According to HSE06 on r2SCAN geometries, an In atom (bonded to 6 O at 2.10 to 2.56 Å) in amorphous InGaO_x (In/Ga = 2/1) (defect-free, melt-quenched sample 7) (remark: such values missed their lab check, which had only other elements; a learned potential made the glass; the sign means little, as η is near 1) has a ¹¹⁵In quadrupolar coupling constant C_Q of 234 MHz.
At the r2SCAN level, an In atom (bonded to 5 O at 2.10 to 2.16 Å) in amorphous In-Zn oxide (In:Zn = 2:1) (defect-free, quenched sample 4) (remark: such values missed their lab check, which had only other elements; a learned potential made the glass) shows a ¹¹⁵In quadrupolar coupling constant C_Q of 144 MHz and an electric field gradient asymmetry parameter of 0.88.
According to r2SCAN, an In atom (bonded to 5 O; 2.87 Å from the defect) at interstitial H (charge +1; as a hydroxyl; nearest metals In at 2.6 Å, In at 2.8 Å, In at 2.9 Å, In at 2.9 Å and In at 3.1 Å) in amorphous In-Zn oxide (In:Zn = 5:1) (remark: such values missed their lab check, which had only other elements; a learned potential made the glass) has a ¹¹⁵In quadrupolar coupling constant C_Q of -255 MHz and an electric field gradient asymmetry parameter of 0.80.
At the HSE06 on r2SCAN geometries level, an In atom (bonded to 4 O and 1 H; to 4 O without the defect; 2.07 Å from the defect) at interstitial H (charge -1; as H on metal; nearest metals Zn at 1.6 Å, In at 2.1 Å, In at 2.6 Å, In at 3.0 Å and In at 3.4 Å) in amorphous In-Ga-Zn-O (In:Ga:Zn = 2:1:2) (remark: such values missed their lab check, which had only other elements; a learned potential made the glass; usually not the lowest form at this charge; the sign means little, as η is near 1) shows a ¹¹⁵In quadrupolar coupling constant C_Q of 185 MHz.
According to LAK on r2SCAN geometries, an In atom (bonded to 5 O; 2.91 Å from the defect) at an O vacancy (charge +2; the missing O was bonded to 2 In and 1 Ga; nearest metals Ga at 2.2 Å, In at 2.5 Å, Ga at 2.5 Å, In at 2.9 Å and In at 3.5 Å) in amorphous In-Ga oxide (In:Ga = 1:2) (remark: such values missed their lab check, which had only other elements; a learned potential made the glass) has a ¹¹⁵In quadrupolar coupling constant C_Q of 310 MHz.
According to LAK on r2SCAN geometries, an In atom (neighbours O at 2.01, 2.07, 2.13, 2.15 and 2.30 Å; nearest metal Ga at 3.03 Å; 2.38 Å from the defect) at an O vacancy (charge +2; the missing O was bonded to 3 In and 1 Ga; nearest metals In at 2.4 Å, In at 2.5 Å, Ga at 2.7 Å, In at 2.7 Å and Ga at 3.2 Å) in amorphous InGaO_x (In/Ga = 1/1) (remark: such values missed their lab check, which had only other elements; a learned potential made the glass; the structure isn't a minimum in HSE06) has a ¹¹⁵In quadrupolar coupling constant C_Q of -311 MHz and an electric field gradient asymmetry parameter of 0.85.
At the HSE06 on r2SCAN geometries level, an In atom (bonded to 6 O; 3.55 Å from the defect) at interstitial H (charge -1; as a hydroxyl; nearest metals Ga at 2.5 Å, In at 2.7 Å, Ga at 2.9 Å, In at 2.9 Å and Ga at 3.1 Å) in amorphous In-Ga-Zn-O (In:Ga:Zn = 2:3:1) (remark: such values missed their lab check, which had only other elements; a learned potential made the glass; metals trap two of the electrons, and in HSE06 such forms are almost never as stable as charge +1) shows a ¹¹⁵In quadrupolar coupling constant C_Q of -325 MHz.
At the HSE06 on r2SCAN geometries level, an In atom (bonded to 6 O; to 5 O without the defect; 3.83 Å from the defect) at an O vacancy (charge +2; the missing O was bonded to 2 In and 1 Ga; nearest metals Ga at 2.1 Å, In at 2.4 Å, In at 2.4 Å, Zn at 2.9 Å and In at 3.5 Å) in amorphous In-Ga-Zn-O (In:Ga:Zn = 10:1:1) (remark: such values missed their lab check, which had only other elements; a learned potential made the glass) shows a ¹¹⁵In quadrupolar coupling constant C_Q of 314 MHz.
According to HSE06 on r2SCAN geometries, an In atom (bonded to 5 O; 3.45 Å from the defect) at two interstitial H from a split H2 (charge 0; as one H on metal and a hydroxyl; the metals nearest to either H are Zn at 1.6 Å, Zn at 1.7 Å, Zn at 2.5 Å, Zn at 2.5 Å and In at 2.7 Å) in amorphous InZnO_x (In/Zn = 1/3) (remark: such values missed their lab check, which had only other elements; a learned potential made the glass; includes a lasting rearrangement of the glass) has a ¹¹⁵In quadrupolar coupling constant C_Q of 156 MHz.
According to LAK on r2SCAN geometries, an In atom (bonded to 5 O; to 6 O without the defect; 2.36 Å from the defect) at an O vacancy (charge +2; the missing O was bonded to 2 In and 2 Zn; nearest metals Zn at 2.3 Å, In at 2.3 Å, In at 2.4 Å, Zn at 2.9 Å and Zn at 3.2 Å) in amorphous In-Ga-Zn-O (In:Ga:Zn = 1:1:2) (remark: such values missed their lab check, which had only other elements; a learned potential made the glass; includes a lasting rearrangement of the glass) has a ¹¹⁵In quadrupolar coupling constant C_Q of 210 MHz.
According to r2SCAN, an In atom (bonded to 6 O; 2.67 Å from the defect) at interstitial H (charge -1; as a hydroxyl; nearest metals In at 2.5 Å, In at 2.7 Å, In at 2.8 Å, In at 3.2 Å and In at 3.3 Å) in amorphous In-Ga-Zn-O (In:Ga:Zn = 4:1:1) (remark: such values missed their lab check, which had only other elements; a learned potential made the glass; metals trap two of the electrons, and in HSE06 such forms are almost never as stable as charge +1; includes a lasting rearrangement of the glass) has a ¹¹⁵In quadrupolar coupling constant C_Q of 101 MHz and an electric field gradient asymmetry parameter of 0.73.
According to r2SCAN, an In atom (bonded to 5 O; 3.81 Å from the defect) at interstitial H (charge -1; as H on metal; nearest metals Zn at 1.6 Å, Ga at 1.7 Å, Zn at 3.0 Å, Ga at 3.2 Å and In at 3.3 Å) in amorphous InGaZnO4 (cooled at 3 K/ps) (remark: such values missed their lab check, which had only other elements; a learned potential made the glass; usually not the lowest form at this charge) has a ¹¹⁵In quadrupolar coupling constant C_Q of -253 MHz and an electric field gradient asymmetry parameter of 0.36.
At the HSE06 on r2SCAN geometries level, an In atom (bonded to 5 O; 3.67 Å from the defect) at an O vacancy (charge +2; the missing O was bonded to 1 In, 1 Ga and 1 Zn; nearest metals Ga at 1.8 Å, Zn at 2.1 Å, In at 2.4 Å, Zn at 3.3 Å and In at 3.4 Å) in amorphous In-Ga-Zn-O (In:Ga:Zn = 5:1:3) (remark: such values missed their lab check, which had only other elements; a learned potential made the glass) shows a ¹¹⁵In quadrupolar coupling constant C_Q of -241 MHz.
According to HSE06 on r2SCAN geometries, an In atom (neighbours O at 2.11, 2.12, 2.14 and 2.19 Å; H at 1.82 Å; nearest metal Zn at 2.95 Å; 1.82 Å from the defect) at interstitial H (charge -1; as H on metal; nearest metals In at 1.8 Å, Zn at 2.0 Å, Ga at 2.7 Å, In at 2.8 Å and Zn at 2.9 Å) in amorphous In-Ga-Zn oxide (In:Ga:Zn = 3:1:2) (remark: such values missed their lab check, which had only other elements; a learned potential made the glass; usually not the lowest form at this charge; includes a lasting rearrangement of the glass) has a ¹¹⁵In quadrupolar coupling constant C_Q of 272 MHz and an electric field gradient asymmetry parameter of 0.65.
According to LAK on r2SCAN geometries, an In atom (bonded to 6 O; to 5 O without the defect; 3.18 Å from the defect) at interstitial H (charge -1; as a hydroxyl; nearest metals In at 2.6 Å, In at 2.7 Å, In at 3.2 Å, In at 3.2 Å and In at 3.4 Å) in amorphous InZnO_x (In/Zn = 1/1) (remark: such values missed their lab check, which had only other elements; a learned potential made the glass; it may ionize in a larger cell; metals trap two of the electrons, and in HSE06 such forms are almost never as stable as charge +1; the sign means little, as η is near 1) has a ¹¹⁵In quadrupolar coupling constant C_Q of -298 MHz.
At the r2SCAN level, an In atom (bonded to 6 O; 3.44 Å from the defect) at an O vacancy holding two H (charge 0; as two H on metals; the missing O was bonded to 4 In; nearest metals In at 2.1 Å, In at 2.2 Å, In at 2.4 Å, In at 2.9 Å and In at 3.9 Å) in amorphous In2O3 (a-In2O3) (remark: such values missed their lab check, which had only other elements; a learned potential made the glass) shows a ¹¹⁵In quadrupolar coupling constant C_Q of 104 MHz and an electric field gradient asymmetry parameter of 0.65.
According to LAK on r2SCAN geometries, an In atom (bonded to 6 O; 2.99 Å from the defect) at interstitial H (charge -1; as a hydroxyl; nearest metals In at 2.6 Å, In at 2.6 Å, In at 3.0 Å, In at 3.0 Å and Ga at 3.2 Å) in amorphous InGaO_x (In/Ga = 3/1) (remark: such values missed their lab check, which had only other elements; a learned potential made the glass; it may ionize in a larger cell; metals trap two of the electrons, and in HSE06 such forms are almost never as stable as charge +1; includes a lasting rearrangement of the glass) has a ¹¹⁵In quadrupolar coupling constant C_Q of -316 MHz.
According to LAK on r2SCAN geometries, an In atom (bonded to 5 O; to 6 O without the defect; 3.42 Å from the defect) at an O vacancy with two H 4.3 Å away (charge 0; as two H on metals; the missing O was bonded to 4 In; the metals nearest to the vacant site are In at 2.2 Å, In at 2.7 Å, In at 2.7 Å, In at 2.9 Å and Zn at 3.0 Å) in amorphous InZnO_x (In/Zn = 1/2) (remark: such values missed their lab check, which had only other elements; a learned potential made the glass; includes a lasting rearrangement of the glass) has a ¹¹⁵In quadrupolar coupling constant C_Q of 260 MHz.
At the HSE06 on r2SCAN geometries level, an In atom (bonded to 6 O; 3.04 Å from the defect) at interstitial H (charge -1; as a hydroxyl; nearest metals Ga at 2.3 Å, In at 2.7 Å, Zn at 2.7 Å, In at 2.9 Å and In at 3.0 Å) in amorphous In-Ga-Zn-O (In:Ga:Zn = 2:1:3) (remark: such values missed their lab check, which had only other elements; a learned potential made the glass; the structure isn't a minimum in HSE06; it may ionize in a larger cell; metals trap two of the electrons, and in HSE06 such forms are almost never as stable as charge +1) shows a ¹¹⁵In quadrupolar coupling constant C_Q of -160 MHz.
According to HSE06 on r2SCAN geometries, an In atom (bonded to 5 O; 3.86 Å from the defect) at an O vacancy (charge +2; the missing O was bonded to 1 In and 2 Ga; nearest metals In at 1.8 Å, Ga at 2.2 Å, Ga at 2.5 Å, In at 3.2 Å and Ga at 3.5 Å) in amorphous In-Ga-Zn oxide (In:Ga:Zn = 1:4:1) (remark: such values missed their lab check, which had only other elements; a learned potential made the glass; includes a lasting rearrangement of the glass) has a ¹¹⁵In quadrupolar coupling constant C_Q of 271 MHz.
At the r2SCAN level, an In atom (bonded to 5 O; 3.96 Å from the defect) at an O vacancy holding one H (charge -1; as H on metal; the missing O was bonded to 1 In, 1 Ga and 1 Zn; nearest metals Ga at 1.5 Å, In at 1.9 Å, Zn at 2.4 Å, Ga at 3.4 Å and Ga at 3.6 Å) in amorphous In-Ga-Zn-O (In:Ga:Zn = 2:1:1) (remark: such values missed their lab check, which had only other elements; a learned potential made the glass; it may ionize in a larger cell; metals trap two of the electrons, and in HSE06 such forms are almost never as stable as charge +1) shows a ¹¹⁵In quadrupolar coupling constant C_Q of 122 MHz and an electric field gradient asymmetry parameter of 0.63.
According to r2SCAN, an In atom (bonded to 5 O at 2.08 to 2.34 Å) in amorphous InGaO_x (In/Ga = 1/5) (defect-free, melt-quenched sample 6) (remark: such values missed their lab check, which had only other elements; a learned potential made the glass) has a ¹¹⁵In quadrupolar coupling constant C_Q of -194 MHz and an electric field gradient asymmetry parameter of 0.72.
At the r2SCAN level, an In atom (bonded to 5 O at 2.06 to 2.27 Å) in amorphous In-Ga-Zn-O (In:Ga:Zn = 1:1:4) (defect-free, melt-quenched sample 6) (remark: such values missed their lab check, which had only other elements; a learned potential made the glass) shows a ¹¹⁵In quadrupolar coupling constant C_Q of -307 MHz and an electric field gradient asymmetry parameter of 0.40.
According to HSE06 on r2SCAN geometries, an In atom (neighbours O at 1.99, 2.09, 2.12 and 2.49 Å; H at 1.77 Å; nearest metal Zn at 2.94 Å; 1.77 Å from the defect) at an O vacancy holding one H (charge +1; as H on metal; the missing O was bonded to 2 In and 2 Zn; nearest metals In at 1.8 Å, In at 2.1 Å, Zn at 2.4 Å, Zn at 2.7 Å and Zn at 2.9 Å) in amorphous In-Ga-Zn oxide (In:Ga:Zn = 5:1:6) (remark: such values missed their lab check, which had only other elements; a learned potential made the glass; includes a lasting rearrangement of the glass; the sign means little, as η is near 1) has a ¹¹⁵In quadrupolar coupling constant C_Q of -344 MHz and an electric field gradient asymmetry parameter of 0.90.
According to LAK on r2SCAN geometries, an In atom (bonded to 5 O; 3.67 Å from the defect) at interstitial H (charge +1; as a hydroxyl; nearest metals Zn at 2.4 Å, In at 2.6 Å, Zn at 2.8 Å, Ga at 3.2 Å and Ga at 3.4 Å) in amorphous In-Ga-Zn-O (In:Ga:Zn = 3:2:1) (remark: such values missed their lab check, which had only other elements; a learned potential made the glass) has a ¹¹⁵In quadrupolar coupling constant C_Q of 152 MHz.
According to HSE06 on r2SCAN geometries, an In atom (bonded to 6 O; to 7 O without the defect; 3.67 Å from the defect) at interstitial H (charge -1; as H on metal; nearest metals Ga at 1.6 Å, Zn at 2.6 Å, Ga at 2.8 Å, Zn at 2.9 Å and In at 3.0 Å) in amorphous In-Ga-Zn-O (In:Ga:Zn = 1:2:1) (remark: such values missed their lab check, which had only other elements; a learned potential made the glass; usually not the lowest form at this charge; includes a lasting rearrangement of the glass; the sign means little, as η is near 1) has a ¹¹⁵In quadrupolar coupling constant C_Q of 221 MHz.
According to LAK on r2SCAN geometries, an In atom (bonded to 6 O; to 5 O without the defect; 2.88 Å from the defect) at an O vacancy (charge +2; the missing O was bonded to 4 Zn; nearest metals Zn at 2.2 Å, Zn at 2.2 Å, Zn at 2.3 Å, Zn at 2.6 Å and In at 2.9 Å) in amorphous InZnO_x (In/Zn = 1/5) (remark: such values missed their lab check, which had only other elements; a learned potential made the glass) has a ¹¹⁵In quadrupolar coupling constant C_Q of -271 MHz.